WRhPtNi (100) (I-4m2), 9.5 Å thick film
functional: hybrid DFT (HSE06)
D(E) averaged from about 0.2 eV below to about 0.2 eV above E_F: 0.626 states/eV per atom

Nb3Au (110) (P4/mmm), 11.9 Å thick film
functional: DFT (r2SCAN)
D(E) averaged from about 0.2 eV below to about 0.2 eV above E_F: 0.869 states/eV per atom

Ca2AgGaN (001) (P21/m), 14.7 Å thick film
functional: N12
D(E) averaged from about 0.2 eV below to about 0.2 eV above E_F: 0.363 states/eV per atom

Rh2Pt5 (001) (C2/m), 12.2 Å thick film
functional: DFT (r2SCAN)
D(E) averaged from about 0.2 eV below to about 0.2 eV above E_F: 1.769 states/eV per atom

YbAu3 (001) (Pmmn), 5.2 Å thick film
functional: DFT (r2SCAN)
remark: doubtful: the cells may differ in a second way, such as a distortion that only some of them made, so their differences needn't come from the stated change
D(E) averaged from about 0.2 eV below to about 0.2 eV above E_F: 0.189 states/eV per atom

SrPdP (I41md)
functional: DFT-PBEsol
D(E) averaged from about 0.2 eV below to about 0.2 eV above E_F: 0.430 states/eV per atom
Hill-averaged shear modulus G_H: 37.47 GPa
Young's modulus (Voigt–Reuss–Hill average): 98.12 GPa
C11: 119.8 GPa
C12: 55.45 GPa
C13: 67.61 GPa

Mg5Sb (100) (Cmmm), 6.6 Å thick film
functional: BEEF-vdW
D(E) averaged from about 0.2 eV below to about 0.2 eV above E_F: 0.445 states/eV per atom

Sc6In2N (111) (Fm-3m), 5.1 Å thick film
functional: DFT-PBEsol
D(E) averaged from about 0.2 eV below to about 0.2 eV above E_F: 1.409 states/eV per atom